DFT results

Calculations on a fluorine interstitial defect in rhombohedral Sc₄HfN₄ (R-3m) with r2SCAN meta-GGA yield a binding energy (BE) of one additional F atom of 5.37 eV, a partial atomic volume of a single added F atom of -0.9 Å3 and a change in total magnetic moment of the cell on adding one F atom of 0.00 Bohr magnetons.
Calculations on a fluorine interstitial defect in cubic Co₂₈Al (I-43m) with r2SCAN meta-GGA yield a binding energy (BE) of one additional F atom of -0.10 eV, a partial atomic volume of a single added F atom of 12.1 Å3 and a change in total magnetic moment of the cell on adding one F atom of 0.35 Bohr magnetons.
Calculations on a fluorine interstitial defect in monoclinic Nb₂Te₃ (C2/m) with r2SCAN meta-GGA yield a binding energy (BE) of one additional F atom of 3.06 eV, a partial atomic volume of a single added F atom of 68.9 Å3 and a change in total magnetic moment of the cell on adding one F atom of -1.49 Bohr magnetons.
With revTPSS, we obtain for a fluorine interstitial defect in hexagonal AlHf₄N₃ (P6₃/mmc) a binding energy (BE) of one additional F atom of 2.88 eV, a partial atomic volume of a single added F atom of 4.2 Å3 and a change in total magnetic moment of the cell on adding one F atom of 0.00 Bohr magnetons.
With r2SCAN meta-GGA, we obtain for a fluorine interstitial defect in orthorhombic La₃Mg₅ (Cmmm) a binding energy (BE) of one additional F atom of 5.32 eV, a partial atomic volume of a single added F atom of -17.3 Å3 and a change in total magnetic moment of the cell on adding one F atom of 0.00 Bohr magnetons.
With r2SCAN meta-GGA, we obtain for a fluorine interstitial defect in cubic Fe₂₁Al₂B₆ (Fm-3m) a binding energy (BE) of one additional F atom of 1.02 eV, a partial atomic volume of a single added F atom of 11.6 Å3 and a change in total magnetic moment of the cell on adding one F atom of 2.23 Bohr magnetons.
Calculations on interstitial F in Hf3Ge (P42/n) with r2SCAN meta-GGA yield a binding energy (BE) of one additional F atom of 3.63 eV, a partial atomic volume of a single added F atom of 7.3 Å3 and a change in total magnetic moment of the cell on adding one F atom of 0.00 Bohr magnetons.
With r2SCAN meta-GGA, we obtain for a fluorine interstitial defect in monoclinic La₂MgNbO₆ (P2₁/c) a binding energy (BE) of one additional F atom of 3.17 eV, a partial atomic volume of a single added F atom of 8.7 Å3 and a change in total magnetic moment of the cell on adding one F atom of -1 Bohr magnetons.